r2SCAN on r2SCAN+rVV10 geometries predicts that a Si atom (in C5H16NSi, which has no bond to the surface; bonded to 3 C and N) of reacted SiMe3(NMe2) (turned into C5H16NSi (with H from the slab, with no bond to the surface)) on zinc-blende ZnS(110) with as many H<sub>2</sub>S as top-layer Zn, one in three dissociated to SH and H (coverage 0.82 per nm²) (remark: the surface is metastable, as it has a lower form; other products may be lower) has a ground-state partial charge on Si from Bader analysis of 2.83 e, a Bader charge on Si in the core-hole state, including the charge of the hole of 2.00 e and a Bader electrons gained by the adsorbate upon core-hole creation (overestimates the charge transfer) of 0.11.

r2SCAN+rVV10//rev-vdW-DF2 predicts that I loss from adsorbed AlI<sub>3</sub> to give AlI<sub>2</sub>* and I* on the Al/Sc termination of Al<sub>3</sub>Sc(111) after preadsorption of 4.3 N(CH<sub>3</sub>)<sub>2</sub>/nm² (1.16 nm² cell) (remark: the same calculation in rev-vdW-DF2 missed its lab check on clean surfaces' barriers; the layer rearranges into a higher form than its reference, and a lower one may exist; any barrier to entering the layer is left out) has an energy of the activated complex relative to the reactant in the gas phase of 0.10 eV.

ωB97X-D3(BJ) gives gas-phase ligand exchange between Si(OCH<sub>3</sub>)<sub>4</sub> and Zn(C<sub>2</sub>H<sub>5</sub>)<sub>2</sub> to form Si(CH<sub>2</sub>CH<sub>3</sub>)(OCH<sub>3</sub>)<sub>3</sub> and Zn(C<sub>2</sub>H<sub>5</sub>)(CH<sub>3</sub>O) a length of the newly formed Si–C bond in the first product of 1.85 Å, a Mayer's bond order for the new silicon-carbon bond in the first-listed product of 1.12, a Hirshfeld stockholder charge on the first product's silicon atom of 0.51 e, a new Zn–O bond length in the second product of 1.78 Å, a second-product Mayer bond order for the newly created Zn–O bond of 0.90 and a Hirshfeld charge on Zn in the second product of 0.55 e.

LC-ωPBE-D3(BJ)/SMD//B3LYP-D4 gives the wet chemical oxidation of the Ge-Si bond in SiGe (cluster model GeH<sub>2</sub>(SiH<sub>3</sub>)-SiH<sub>3</sub>) by aqueous H<sub>2</sub>O<sub>2</sub> (4 further explicit waters, etchant at 1 mol/L, multistep oxidation) (remark: this method missed its lab check; no saddle was found, so a constrained structure stands in for it) a Gibbs energy of activation Δ‡G for TS1 measured from the isolated reactants (formation of the Si-O bond, 25 °C) of 106.2 kJ mol⁻¹.

optB88-vdW//rev-vdW-DF2 gives Al(C2H5)(acac) adsorbed on Al/Ru-terminated RuAl(110) (acac: acetylacetonate) (remark: the same calculation in rev-vdW-DF2 missed its lab check) a formation energy ΔE<sub>f</sub> with respect to solid aluminum and gaseous CH<sub>4</sub>, H<sub>2</sub>O and H<sub>2</sub> of 2.37 eV.

r²SCAN gives a substrate-free layer, 0.49 nm thick, parallel to the (100) plane of platinum dialuminide (space group Fm-3m) (3 atomic layers, both faces Al-terminated) (remark: this method missed its lab check on elements' work functions; may not be converged in k-points) a Φ of 4.33 eV.

transition-state theory on PBEsol gives an isolated Zr adatom at the B-type step (triangular microfacet) on Hf(0001) (remark: the same calculation in r2SCAN+rVV10 missed its lab check on barriers; the saddle is unconfirmed; only a scale, as the barrier is under 3 kT) a rate constant k(250 °C) per path for hops along the step's lower edge of 9.8e+10 s⁻¹ and a rate constant k(400 °C) per path for hops along the step's lower edge of 1.9e+11 s⁻¹.

PBEsol on rescaled r2SCAN geometries predicts that S trapped at a vacancy of Ni in Ni3Al (space group Pm-3m) (remark: not checked against measurements; run without spin, though r2SCAN would give the crystal moments) has a log10 of the vacancy concentration per host atom required to trap 50% of the S at 100 °C of -36.3, a log10 of the vacancy concentration per host atom required to trap 50% of the S at 400 °C of -21.0 and a log10 of the vacancy concentration per host atom required to trap 50% of the S at 800 °C of -14.0.

rev-vdW-DF2 gives an ordered monolayer of the amine C8H19N (R-NH2 → RNH2*, R = octyl) on clean (100) facet of TiC (5.36 molecules per nm², 1 per cell) (remark: this kind of calculation missed its lab check) a z<sub>max</sub>(molecules) − z<sub>max</sub>(uncoated surface), excluding H atoms of 11.6 Å.

PBEsol ΔSCF on r2SCAN+rVV10 geometries predicts that a C atom (in C2H7Si; bonded to 3 H and Si; one of 2 alike) of reacted SiHMe3 (split into C2H7Si (on N) and CH3 (on Ga)) on bare GaN(10-10) (coverage 1.01 per nm²) (remark: not checked against measurements; other products may be lower) has a core-level C 1s binding-energy shift (relative to C bonded to 3 H and Si in gaseous SiHMe3) of -0.66 eV.

DD-PBE0 on HSE06 geometries gives the Cl-Ge pair (Cl<sub>O</sub>–Ge<sub>Al</sub>) in alpha-aluminium oxide (charge +1, spin 1/2, about C1 symmetry, nucleus: O with 3 Al at 1.86 to 1.98 Å and 1 Ge at 1.95 Å, 1.95 Å from the atom with the most spin) (remark: this charge is never the stable one) an isotropic part of the ¹⁷O hyperfine tensor of -116 MHz, an anisotropic part b of the ¹⁷O hyperfine interaction (A∥ = a<sub>iso</sub> + 2b) of -20.1 MHz and a site spin magnetisation (Voronoi-cell integration) of 0.117 electrons.

r2SCAN on HSE06 geometries gives the Sn-Zr pair (Sn<sub>Si</sub>–Zr<sub>Si</sub>) in low quartz (silicon dioxide) (charge +1, spin 1/2, about C1 symmetry, nucleus: Si with 4 O at 1.61 to 1.62 Å, 4.73 Å from the atom with the most spin) a site spin magnetisation (Voronoi-cell integration) of 0.000 electrons.